DFT results

Crystal & Space group & Case & Theory & Remark & Result \\
\hline
gaseous GeMe3(iPr) & - & name: isopropyltrimethylgermane & binary-encounter-Bethe (BEB) theory on Hartree-Fock orbitals with an ωB97M-V threshold & not checked against measurements & electron-impact TICS at 70 eV 20.4 Å²; electron-impact TICS at 100 eV 19.7 Å²; electron-impact TICS at 200 eV 15.4 Å²; electron-impact TICS at 500 eV 8.86 Å²; electron-impact TICS at 1000 eV 5.33 Å² \\
CuAu-ordered AlGaAs2 & P-4m2 & Sn_{As}, ordered alloy, under the most favorable growth conditions for the defect, Δμ_Sn = 0 eV and Δμ_As = -0.9 eV relative to the elemental phases & r2SCAN with HSE06 band edges & the defect may not keep this charge in a larger cell; not checked against measurements & ΔE_f(q = +1) with the Fermi energy at the VBM 1.85 eV \\
additional ruthenium atom in the amorphous Al3O3N matrix & - & electron chemical potential at midgap & DD-PBE0 on r2SCAN geometries & not checked against measurements; a learned potential made the glass & energetically favored charge state 2 e \\
[Pd(H2O)4]²⁺(aq) + NH2OH(aq) ⇌ [Pd(NH2OH)(H2O)3]²⁺(aq) + H2O & - & ligand, in any protonation state: hydroxylamine & DLPNO-CCSD(T)/CBS//B3LYP-D4 plus ωB97M-V/SMD solvation with no outer waters & the same calculation in ωB97M-V/SMD missed its lab check; the method's mean absolute error on like measurements is 9.5 log units & log K for binding at 25 °C 12.2 \\
O-site F in amorphous In-Ga mixed oxide ([In]:[Ga] = 2:1) & - & O site with d(O–Ga) = 1.83 Å and d(O–In) = 2.03, 2.11 Å in the defect-free cell & hybrid DFT (HSE06) & a learned potential made the glass; not checked against measurements; one site in one model; the ion has left its site, so it's more like an interstitial near a neutral vacancy & charge-state transition level (+/-) under the CBM -0.98 eV \\
RuSi & Pm-3m & O trapped at a vacancy of Ru, O next to 2 Si and 1 Ru & DFT (r2SCAN) & - & O Bader charge -1.57 e; QTAIM atomic basin volume of O 10.0 Å³ \\
C/RhSi(011) with Si termination (MnP-type, b < a < c setting) & - & A = 1.58 nm² & optB88-vdW//rev-vdW-DF2 & not checked against measurements; the surface itself rearranges & E_form per adsorbate (mean, 10.1 nm⁻², reference states CH4(g), H2(g)) 2.93 eV \\
cubic copper (Cu) & Fm-3m & Si_Cu-C_i pair, supercell of 108 sites, pair distance 3.29 Å, 3 shared host neighbours, C with 6 neighbouring Cu & DFT (r2SCAN) & - & minimum C-Cu distance 1.89 angstrom \\
Si dangling bond back-bonded to two Si and one O near the interface of the Al2O3/SiO2/Si(001) stack & - & depth 0.6 Å in the Si, upper (001) face against SiO2, interface 1 & hybrid DFT (HSE06) & one site in one model; this method failed its lab check & defect effective U parameter centered on charge state 0 0.93 eV \\
a-In–Ga–Zn–O with cation ratio In:Ga:Zn = 1:1:4 & - & O atom (bonded to 1 In, 1 Ga and 1 Zn; 1.85 Å from the defect) at interstitial H (charge -1; as a hydroxyl; nearest metals Ga at 2.5 Å, Zn at 2.6 Å, Zn at 2.6 Å, In at 2.6 Å and Zn at 2.7 Å) & DFT (r2SCAN) & not checked against measurements; a learned potential made the glass; it may ionize in a larger cell; metals trap two of the electrons, and in HSE06 such forms are almost never as stable as charge +1; without the cell's charged background, about 0.2 eV higher per unit of positive charge; with the core hole its sign may differ & initial-state ΔBE(O 1s) vs. the O mean in the defect-free film 0.23 eV; O 1s binding energy shift without final-state effects, relative to the same atom in the absence of the defect 0.26 eV \\
amorphous SiO2 structure of typical density obtained via bond-switching moves & - & one NH3 molecule & PBE0-D3(BJ) on r2SCAN+rVV10 geometries & not checked against measurements; the glass is a bond-switching model & ΔE_sol (free gas → lowest-energy site, negative if exothermic, median over 5 cells) -0.80 eV \\
isolated system of one neutral selenium atom and one neutral cesium atom & - & most stable electronic state found within the spin-unrestricted approach & scalar-relativistic r2SCAN & - & expectation value of the total spin-squared operator S² at r = 0.7 Å 0.75; expectation value of the total spin-squared operator S² at r = 0.8 Å 0.75; expectation value of the total spin-squared operator S² at r = 0.9 Å 0.75; expectation value of the total spin-squared operator S² at r = 1 Å 0.75; expectation value of the total spin-squared operator S² at r = 1.1 Å 0.75; expectation value of the total spin-squared operator S² at r = 1.2 Å 0.75 \\
(CH3)3CN(a) → CH3C(CH2)(CH3)N(a) + H(a) on the Si-terminated (110) face of Mo5Si3 & - & - & RPBE//rev-vdW-DF2 & not checked against measurements & reaction energy E_rxn, non-interacting separate adsorbates 0.12 eV \\
polar orthorhombic (Pca21) ZrO2 with Tm on 12.5% of the cation sites and compensating vacancies on 3.12% of the O sites & - & stress-free, one quasi-random Zr28Tm4O62 cell & r2SCAN+rVV10 & not checked against measurements; 4f levels left out & theoretical band gap (counting any defect levels) 4.04 eV \\
hexagonal Rh3YB2 & P6/mmm & after r2SCAN structural relaxation & LAK & - & Sharvin conductance per unit area through the (0001) plane 0.978 ×10¹⁵ S/m²; Sharvin conductance per unit area through the (10-10) plane 0.335 ×10¹⁵ S/m²; Sharvin conductance per unit area through the (11-20) plane 0.339 ×10¹⁵ S/m²; Sharvin conductance per unit area through the (10-11) plane 0.836 ×10¹⁵ S/m² \\
free-standing (100) slab of monoclinic (P21/c) HfO2 with 6 cation layers & - & clean surface, 1×2 supercell & r2SCAN+rVV10 & not checked against measurements & average cation Bader charge in cation layer 1 from the surface (averaged over both surfaces) 2.57 e; average cation Bader charge in cation layer 2 from the surface (averaged over both surfaces) 2.64 e; average cation Bader charge in cation layer 3 from the surface (averaged over both surfaces) 2.65 e \\
monoclinic IGZO (InGaZnO4) & P2/m & Zn_{Ga}, Ga and Zn ordered in rows, charge +1, spin 1, about Cs symmetry, nucleus: In with 6 O at 2.16 to 2.23 Å, 4.68 Å from the atom with the most spin & DD-PBE0 on HSE06 geometries & the isotropic part lacks core polarization & A_iso(¹¹⁵In) -10.3 MHz; ¹¹⁵In dipolar hyperfine coupling T (A∥ = A_iso + 2T) 0.23 MHz \\
L12 zirconium trialuminide & Pm-3m & after r2SCAN structural relaxation & LAK + Boltzmann transport with a constant mean free path & the same calculation in r2SCAN missed its lab check & apparent Hall density at T = 295 K based on the magnitude of the average R_H 2.54 ×10²² cm⁻³; Hall mobility per nm of mean free path at 295 K 2.51 cm2/V·s \\
EtI adsorbed on Ru(0001), with a quarter layer of O in hcp hollows (2×2) & - & molecular adsorbate, areal density 0.99 nm⁻² & rev-vdW-DF2 & not checked against measurements & adsorption energy E_ads (negative = exothermic) -1.26 eV \\
Si(111), with one H on each top Si atom & - & etch step (*Si)3Si• + SF4(g) → (*Si)3SiF + SF3(g) (the dangling bond taking F from SF4), 1.15 nm² cell & HSE06-D3(BJ)//r2SCAN+rVV10 with a ωB97M-V cluster correction & not checked against measurements; a structure isn't fully relaxed; its electronic state is in doubt & desorption energy E_des of the volatile product 0.23 eV \\
gas-phase reaction SnEt4 + H2O → SnEt3(OH) + C2H6 & - & - & transition-state theory on ωB97M(2)//PBE0-D3(BJ) & not checked against measurements; the barrier from the reactants' complex may be much higher & log10 of the pseudo-first-order rate coefficient (s⁻¹) at 200 °C under 100 Pa of the co-reactant -13.6; log10 of the pseudo-first-order rate coefficient (s⁻¹) at 300 °C under 100 Pa of the co-reactant -10.7; log10 of the pseudo-first-order rate coefficient (s⁻¹) at 400 °C under 100 Pa of the co-reactant -8.6 \\
w-AlN:Y with Y at 16.7% of cation sites & - & (0001)-oriented film at +2% biaxial strain, single Al40Y8N48 special quasirandom structure, monodomain & DFT (LDA) & the same calculation in r2SCAN+rVV10 missed its lab check & effective piezoelectric coefficient d33,f of a clamped film along the film normal 9.85 pm/V \\
N-substituted 3C-SiC (F-43m, 1.56% of the Si sublattice, dopant concentration 7.6×10²⁰ cm⁻³) & - & non-SOC calculation, ordered array of charge-neutral dopants, undoped r2SCAN cell parameters, dopant point group 3m & LAK on r2SCAN geometries & not checked against measurements & theoretical mean energy of the majority-spin N p level in the gap (above the valence band edge) 1.12 eV; theoretical bottom of the majority-spin N p level in the gap (above the valence band edge) 0.94 eV; theoretical top of the majority-spin N p level in the gap (above the valence band edge) 1.20 eV; fractional occupation of the in-gap N p level in the majority spin channel 100 %; share on N of the majority-spin N p level in the gap 36 % \\
an isolated pair of neutral Ca atoms & - & lowest electronic state found, relative to the separate atoms & scalar-relativistic Hartree-Fock & not checked against measurements & interatomic potential energy U(r) at r = 0.2 Å 7793.1 eV; interatomic potential energy U(r) at r = 0.25 Å 5016.2 eV; interatomic potential energy U(r) at r = 0.3 Å 3313.2 eV; interatomic potential energy U(r) at r = 0.35 Å 2273.7 eV; interatomic potential energy U(r) at r = 0.4 Å 1621.7 eV; interatomic potential energy U(r) at r = 0.45 Å 1187.3 eV \\